First-principles data

Within r2SCAN meta-GGA, the Ti-Pd-Sn compound Ti$_{25}$Pd$_{27}$Sn$_{26}$ (space group R3, #146) (remark: the magnetic order is undecided) is found to have a magnetic moment of 0.04 μ_B/atom.

Within r2SCAN meta-GGA, Fe3AlN4 (space group P-4m2) is found to have a magnetic moment of 0.00 μ_B/atom.

Within r2SCAN meta-GGA, Ga$_{10}$O$_{14}$S (space group C2/m, #12) is found to have a magnetic moment of 0.00 μ_B/atom.

Within r2SCAN meta-GGA, calcium yttrium oxide (CaY$_2$O$_4$) (space group Fd$\bar{3}$m, #227) is found to have a magnetic moment of 0.00 μ_B/atom.

Within r2SCAN meta-GGA, potassium zinc zirconium fluoride (KZnZrF$_7$) (space group Cmcm, #63) is found to have a magnetic moment of 0.00 μ_B/atom.

Within r2SCAN meta-GGA, Pd5HgP (space group P4/mmm) is found to have a magnetic moment of 0.00 μ_B/atom.

thallium scandium oxide (TlSc$_5$O$_8$) (space group C2/m, #12) was studied in r2SCAN meta-GGA, where its magnetic moment equals 0.00 μ_B/atom.

AlSbO3 (space group R-3) was studied in r2SCAN+rVV10, where its magnetic moment equals 0.00 μ_B/atom.

Within r2SCAN meta-GGA, CeGeO$_4$ (space group I4$_1$/amd, #141) is found to have a magnetic moment of 0.00 μ_B/atom.

Within r2SCANh, In$_8$Ga$_{24}$P$_{31}$N (space group P1, #1) is found to have a magnetic moment of 0.00 μ_B/atom.

Within r2SCAN meta-GGA, the Ti-Ta-Ni compound Ti$_3$TaNi$_{12}$ (space group Im$\bar{3}$m, #229) is found to have a magnetic moment of 0.00 μ_B/atom.

yttrium aluminum telluride (YAl$_3$Te$_6$) (space group P2/m, #10) was studied in r2SCAN+rVV10, where its magnetic moment equals 0.00 μ_B/atom.

GaAl3As4 (space group P-43m) was studied in r2SCAN+rVV10, where its magnetic moment equals 0.00 μ_B/atom.

Ti$_6$O$_7$N$_3$ (space group Cm, #8) was studied in r2SCAN meta-GGA, where its magnetic moment equals 0.00 μ_B/atom.

Within r2SCAN meta-GGA, the Mg-Rh-Pd-Pb compound Mg$_3$Rh$_2$Pd$_2$Pb (space group P4/mmm, #123) is found to have a magnetic moment of 0.00 μ_B/atom.

Ti$_4$B$_2$O$_{11}$ (space group P2/c, #13) was studied in r2SCAN meta-GGA, where its magnetic moment equals 0.00 μ_B/atom.